Calculated properties

We ran r²SCAN on La_{Sr} in BaSrS2O8 (P-3m1, no. 164) (25% La doping) and found that its net spin magnetisation per cell is 1 Bohr magnetons and its largest local spin magnetic moment μ_spin is 0.204 Bohr magnetons.
We ran r²SCAN on neutral Cu_{Ge} in CuGeF6 (P-1, no. 2) (calculated in a cell of 32 atoms) (remark: doubtful) and found that its net spin magnetisation per cell is 7 Bohr magnetons.
When Y substituting for La in LiLa2FeO6 (R-3) (1 in 8) is calculated with MS0 (remark: not the ground state), the net spin magnetisation per cell is 12 Bohr magnetons and the largest local spin magnetic moment μ_spin is 2.361 Bohr magnetons.
When a neutral Li vacancy in LiSc2NbN4 (Fmm2) (32-atom cell) is calculated with AM05 (remark: doubtful), the net spin magnetisation per cell is 0.407 Bohr magnetons and the largest local spin magnetic moment μ_spin is 0.079 Bohr magnetons.
We ran r²SCAN on neutral Vac_{Se} (site 1 of 3) in a sheet of HfZrSSe3 (calculated in a cell of 48 atoms) (remark: doubtful: the moment doesn't fit the electron count, so bands are partly filled on this k-mesh) and found that its net spin magnetisation per cell is 1.016 Bohr magnetons and its largest local spin magnetic moment μ_spin is 0.069 Bohr magnetons.
When neutral Vac_{Ga} in InGaAl2N4 (I-42m, no. 121) (calculated in a cell of 32 atoms) is calculated with PBEsol+SOC, the net spin magnetisation per cell is 2.999 Bohr magnetons, the largest local spin magnetic moment μ_spin is 0.445 Bohr magnetons and the largest orbital moment magnitude on any atom is 0.000 Bohr magnetons.
We ran r²SCAN on La_{Ca} in CaMg2Ti2O7 (Imm2, no. 44) (1 of 4 replaced) and found that its net spin magnetisation per cell is 1 Bohr magnetons and its largest local spin magnetic moment μ_spin is 0.105 Bohr magnetons.
We ran PBEsol on a neutral Zn vacancy (next to 3 S and 1 Te) in Zn3S2Te (Imm2) (30-atom cell) (remark: doubtful) and found that its net spin magnetisation per cell is 0.289 Bohr magnetons and its largest local spin magnetic moment μ_spin is 0.044 Bohr magnetons.
We ran PBEsol on Cl_{O} in GdVO4 (I41/a, no. 88) (1 of 16 replaced) and found that its net spin magnetisation per cell is 29 Bohr magnetons and its largest local spin magnetic moment μ_spin is 6.879 Bohr magnetons.
We ran r²SCAN+D3(BJ) on O_{F} (site 2 of 3) in FrY2F7 (Cmmm, no. 65) (1 of 21 replaced) and found that its net spin magnetisation per cell is 1 Bohr magnetons and its largest local spin magnetic moment μ_spin is 0.895 Bohr magnetons.
We ran revPBE0 on F_{O} (site 4 of 8) in LaAlTa2O8 (Cm, no. 8) (12.5% F doping) (remark: doubtful) and found that its net spin magnetisation per cell is 0.333 Bohr magnetons and its largest local spin magnetic moment μ_spin is 0.215 Bohr magnetons.
When N_{O} (site 2 of 2) in GeO2 (I-4, no. 82) (1 of 24 replaced) is calculated with PBEsol, the net spin magnetisation per cell is 1 Bohr magnetons and the largest local spin magnetic moment μ_spin is 0.664 Bohr magnetons.
We ran PBEsol0 on Ir substituting for Nb in NbVO5 (Pnma) (1 in 4) and found that its net spin magnetisation per cell is 2 Bohr magnetons and its largest local spin magnetic moment μ_spin is 0.918 Bohr magnetons.
When Ru_{Co} in CoPd2Al3 (P4/mmm, no. 123) (1 of 4 replaced) is calculated with PBEsol (remark: doubtful), the net spin magnetisation per cell is 0.652 Bohr magnetons.
We ran r²SCAN on neutral Vac_{Cs} (6-fold site) in Cs3GeF7 (P4/mbm, no. 127) (calculated in a cell of 44 atoms) and found that its net spin magnetisation per cell is 1 Bohr magnetons and its largest local spin magnetic moment μ_spin is 0.314 Bohr magnetons.
When Ni_{Zn} (site 1 of 4) in MgZn7O8 (C2/m, no. 12) (1 of 21 replaced) is calculated with PBEsol, the net spin magnetisation per cell is 2 Bohr magnetons and the largest local spin magnetic moment μ_spin is 1.525 Bohr magnetons.
We ran PBEsol on Pt substituting for Ga (3-fold site) in FeGa3 (P42/mnm) (8.33% Pt) (remark: doubtful: the moment doesn't fit the electron count, so bands are partly filled on this k-mesh) and found that its net spin magnetisation per cell is 2.628 Bohr magnetons and its largest local spin magnetic moment μ_spin is 0.901 Bohr magnetons.
When vanadium replacing tungsten (next to 6 S) in WMoS2Se2 (P-6m2, no. 187) (1 of 6 replaced) is calculated with MS-B86bl (remark: doubtful), the net spin magnetisation per cell is 0.297 Bohr magnetons and the largest local spin magnetic moment μ_spin is 0.225 Bohr magnetons.
We ran PBEsol on Cd_{Rh} in CuRhSnSe4 (Imma, no. 74) (1 of 4 replaced) (remark: doubtful) and found that its net spin magnetisation per cell is 0.228 Bohr magnetons and its largest local spin magnetic moment μ_spin is 0.021 Bohr magnetons.
When Ti substituting for Cu in CuMoO4-III (P-1) (1 in 4) is calculated with optPBE-vdW (remark: not the ground state; doubtful: the moment doesn't fit the electron count, so bands are partly filled on this k-mesh), the net spin magnetisation per cell is 0.524 Bohr magnetons and the largest local spin magnetic moment μ_spin is 0.259 Bohr magnetons.
We ran DSH on Au_{Cd} (site 1 of 3) in Cd3Zn2S4Te (C2, no. 5) (1 of 9 replaced) (remark: doubtful: a missing or small moment may come from starting with too little spin, or none) and found that its net spin magnetisation per cell is 0.000 Bohr magnetons and its largest local spin magnetic moment μ_spin is 0.000 Bohr magnetons.
When S_{Se} (site 1 of 3) in Cr7Se8 (C2/m, no. 12) (1 of 16 replaced) is calculated with HSE06, the net spin magnetisation per cell is 6.77 Bohr magnetons and the largest local spin magnetic moment μ_spin is 3.510 Bohr magnetons.
When Sn_{Sb} in CaZnSbH (R3m, no. 160) (12.5% Sn doping) is calculated with PBEsol (remark: doubtful), the net spin magnetisation per cell is 0.371 Bohr magnetons and the largest local spin magnetic moment μ_spin is 0.061 Bohr magnetons.
When Re_{W} in SrWO4 (C2/c, no. 15) (1 of 4 replaced) is calculated with vdW-DF, the net spin magnetisation per cell is 1 Bohr magnetons and the largest local spin magnetic moment μ_spin is 0.598 Bohr magnetons.
When Bi_{Si} in post-perovskite MgSiO3 (25% Bi doping) is calculated with LDA, the net spin magnetisation per cell is 1 Bohr magnetons and the largest local spin magnetic moment μ_spin is 0.367 Bohr magnetons.
We ran PBEsol on Fe_{Bi} (7-fold site) in beta-BiNbO4 (1 of 4 replaced) and found that its net spin magnetisation per cell is 5 Bohr magnetons and its largest local spin magnetic moment μ_spin is 3.779 Bohr magnetons.
We ran MS-B86bl on a neutral Zr interstitial in Ba3ZrTi2O9 (Amm2) (30-atom cell) (remark: doubtful: the moment doesn't fit the electron count, so bands are partly filled on this k-mesh) and found that its net spin magnetisation per cell is 1.876 Bohr magnetons and its largest local spin magnetic moment μ_spin is 0.522 Bohr magnetons.
When neutral Cl_{i} in Cd3AsCl2Br (Pm, no. 6) (calculated in a cell of 28 atoms) is calculated with r²SCAN, the net spin magnetisation per cell is 1 Bohr magnetons and the largest local spin magnetic moment μ_spin is 0.257 Bohr magnetons.
We ran PBEsol on neutral Vac_{Rb} in RbLiCrO4 (P31c, no. 159) (calculated in a cell of 42 atoms) and found that its net spin magnetisation per cell is 1 Bohr magnetons and its largest local spin magnetic moment μ_spin is 0.068 Bohr magnetons.
When Bi_{Si} in thortveitite (Sc2Si2O7) (C2/m, no. 12) (1 of 8 replaced) is calculated with TM, the net spin magnetisation per cell is 1 Bohr magnetons and the largest local spin magnetic moment μ_spin is 0.305 Bohr magnetons.
When P_{O} (site 1 of 2) in Pb3O4 (P42/mbc, no. 135) (1 of 16 replaced) is calculated with PBEsol, the net spin magnetisation per cell is 0.999 Bohr magnetons and the largest local spin magnetic moment μ_spin is 0.345 Bohr magnetons.
We ran r²SCAN on Cr_{Fe} in MnFe2Al (I4/mmm, no. 139) (1 of 16 replaced) (remark: doubtful: the moment doesn't fit the electron count, so bands are partly filled on this k-mesh) and found that its net spin magnetisation per cell is 5.028 Bohr magnetons and its largest local spin magnetic moment μ_spin is 3.226 Bohr magnetons.